DFT results

Within optB86b-vdW, PtCuOSe [R3m] is found to have an average DOS within approximately ±0.2 eV of the Fermi level of 0.661 states/eV per atom and a mean Fermi velocity ⟨v_F⟩ of 3.765 10⁵ m/s.

Within GGA-PBEsol, CN2Nb4Si [C2/m] (under biaxial strain of +4.5% in the (001) plane) is found to have an average DOS within approximately ±0.2 eV of the Fermi level of 0.465 states/eV per atom.

S2SeSn2Te [P3m1] was studied in DFT-LDA, where its average DOS within approximately ±0.2 eV of the Fermi level equals 0.248 states/eV per atom.

Within GGA-PBE, LaNiSi [I41md] is found to have an average DOS within approximately ±0.2 eV of the Fermi level of 0.746 states/eV per atom.

Ag2Co [P-3m1] (lattice parameters set to CoCu2 values) was studied in GGA-PBEsol, where its average DOS within approximately ±0.2 eV of the Fermi level equals 0.782 states/eV per atom, its mean Fermi velocity ⟨v_F⟩ equals 3.880 10⁵ m/s, its DOS spin polarization near E_F equals -57.16 % and its largest local magnetic moment (spin contribution) equals 1.220 μB.

MoO6Te [Pmm2] was studied in DFT-LDA (remark: doubtful), where its average DOS within approximately ±0.2 eV of the Fermi level equals 0.141 states/eV per atom.

Within PW91, C2TaZr [R-3m] (uniaxially strained by +2.4% along [0001]) is found to have an average DOS within approximately ±0.2 eV of the Fermi level of 0.287 states/eV per atom and a mean Fermi velocity ⟨v_F⟩ of 7.232 10⁵ m/s.

NbW6 [C2/m] (under biaxial strain of +3% in the (001) plane) was studied in PW91, where its average DOS within approximately ±0.2 eV of the Fermi level equals 0.391 states/eV per atom.

Within GGA-PBE, Mn3Ni2Pd2 [R3m] (remark: not the ground state; doubtful) is found to have an average DOS within approximately ±0.2 eV of the Fermi level of 1.461 states/eV per atom, a DOS spin polarization near E_F of -40.62 % and a largest local magnetic moment (spin contribution) of 2.352 μB.

Within GGA-PBE, Ge2V2Te5 [P-3m1] is found to have an average DOS within approximately ±0.2 eV of the Fermi level of 0.826 states/eV per atom, a DOS spin polarization near E_F of 94.54 % and a largest local magnetic moment (spin contribution) of 2.100 μB.

BRe3 [Cmcm] (uniaxially strained by -0.8% along [100]) was studied in GGA-PBEsol, where its average DOS within approximately ±0.2 eV of the Fermi level equals 0.554 states/eV per atom.

Within GGA-PBEsol, SiSn7 [Cm] (under biaxial strain of +0.75% in the (001) plane) is found to have an average DOS within approximately ±0.2 eV of the Fermi level of 0.081 states/eV per atom, an elastic strain energy of 0.948 meV per atom and an average of the two in-plane principal stresses (tension taken as positive) of 0.598 GPa.

Within GGA-PBE, ScSn3N4 [Pm-3m] is found to have an average DOS within approximately ±0.2 eV of the Fermi level of 0.376 states/eV per atom, a G_VRH of 58.73 GPa, a Hill-averaged Young's modulus of 155.2 GPa, a c11 of 226.1 GPa, a c12 of 104.7 GPa and a c44 of 57.45 GPa.

AuAgCd2 [Fm-3m] was studied in GGA-PBE, where its average DOS within approximately ±0.2 eV of the Fermi level equals 0.257 states/eV per atom, its mean Fermi velocity ⟨v_F⟩ equals 14.35 10⁵ m/s, its direction-averaged ω_p equals 8.486 eV and its direction-averaged resistivity scaling figure of merit (ρ_0λ) equals 9.819 10⁻¹⁶ Ω m².

Within PBE+D3(BJ), I2P2Sb2Sn [R3m] is found to have an average DOS within approximately ±0.2 eV of the Fermi level of 0.558 states/eV per atom.

FeNaNb2O6 [P4/mmm] (at a pressure of 2.5 GPa) was studied in GGA-PBE, where its average DOS within approximately ±0.2 eV of the Fermi level equals 0.586 states/eV per atom, its DOS spin polarization near E_F equals -73.56 % and its largest local magnetic moment (spin contribution) equals 3.247 μB.

Within optB88-vdW, Pb2Al [I4/mmm] is found to have an average DOS within approximately ±0.2 eV of the Fermi level of 0.585 states/eV per atom.

Within r²SCAN+rVV10, FeMnTe2 [P-3m1] is found to have an average DOS within approximately ±0.2 eV of the Fermi level of 0.319 states/eV per atom, a DOS spin polarization near E_F of 72.35 % and a largest local magnetic moment (spin contribution) of 3.880 μB.

A 2D sheet of SnTe6TiZr was studied in GGA-PBEsol, where its average DOS within approximately ±0.2 eV of the Fermi level equals 0.436 states/eV per atom.

Within r²SCAN+rVV10, GeSc2SeTe3 [R3m] is found to have an average DOS within approximately ±0.2 eV of the Fermi level of 0.131 states/eV per atom.

C4NbTa3 [Pmm2] (+1.5% strain along the [001] axis, no transverse cell relaxation) was studied in r2SCAN meta-GGA, where its average DOS within approximately ±0.2 eV of the Fermi level equals 0.819 states/eV per atom.

C6Mg [P6/mmm] was studied in optB88-vdW, where its average DOS within approximately ±0.2 eV of the Fermi level equals 0.089 states/eV per atom.

Within GGA-PBEsol, BaMnSn2 [I4/mmm] is found to have an average DOS within approximately ±0.2 eV of the Fermi level of 0.828 states/eV per atom and a largest local magnetic moment (spin contribution) of 3.341 μB.

Within GGA-PBEsol, CoFe6Ni [P4/mmm] (lattice parameters set to Fe6PtNi values) is found to have an average DOS within approximately ±0.2 eV of the Fermi level of 0.854 states/eV per atom, a DOS spin polarization near E_F of -51.90 % and a largest local magnetic moment (spin contribution) of 2.644 μB.

AsGaNi2 [Pmc21] was studied in GGA-PBE, where its average DOS within approximately ±0.2 eV of the Fermi level equals 0.375 states/eV per atom.

Within DFT-LDA, In5PSb4 [R3m] (remark: doubtful) is found to have an average DOS within approximately ±0.2 eV of the Fermi level of 0.040 states/eV per atom.

FeMnPt2 [I-4m2] (uniaxially strained by -1.5% along [001]) was studied in LDA (VWN), where its average DOS within approximately ±0.2 eV of the Fermi level equals 0.828 states/eV per atom, its mean Fermi velocity ⟨v_F⟩ equals 2.793 10⁵ m/s, its DOS spin polarization near E_F equals 56.65 % and its largest local magnetic moment (spin contribution) equals 3.343 μB.

Within SCAN, AlCNbTi [P-3m1] (uniaxially strained by +1.2% along [0001]) is found to have an average DOS within approximately ±0.2 eV of the Fermi level of 0.285 states/eV per atom.

Within rev-vdW-DF2, 1T-PtSe2 [P-3m1] is found to have an average DOS within approximately ±0.2 eV of the Fermi level of 0.213 states/eV per atom and a mean Fermi velocity ⟨v_F⟩ of 3.938 10⁵ m/s.

Within DFT-LDA, S5Ta2 [Cmmm] (at a pressure of 1.5 GPa) is found to have an average DOS within approximately ±0.2 eV of the Fermi level of 0.536 states/eV per atom.

Mo4NbTaW2 [R-3m] was studied in PBE+SOC, where its average DOS within approximately ±0.2 eV of the Fermi level equals 0.468 states/eV per atom.

ClHOZr [Pmm2] was studied in MS2, where its average DOS within approximately ±0.2 eV of the Fermi level equals 0.481 states/eV per atom and its mean Fermi velocity ⟨v_F⟩ equals 2.347 10⁵ m/s.